Crystal	Symmetry	Case	Functional	Volume [Å³/atom]
Ag₃InGeO₅	#8	-	r2SCAN	13
CuMoS₂	#216	-	r²SCAN+rVV10	15
V₂Si₃C₃H₂S₄	#156	-	r2SCAN	14
Zr₃Os₃Si₂B	#189	-	r2SCAN	15
Sr₃LaScN₄	#15	-	r2SCAN	19
GaSi5	R-3m	-	r2SCAN	20
Sc₂Ti₂O₇	#12	-	HSE06	13
MnAl₃Ge	#4	-	r2SCAN	15
BiFeInTe₄	#129	-	r²SCAN+rVV10	31
MnScTiO₅	#4	-	r²SCAN+U	11
SrLaMnFeO₆	#146	-	r²SCAN+U	12
BiIrO₃	#156	nonmagnetic calculation	r²SCAN+rVV10	13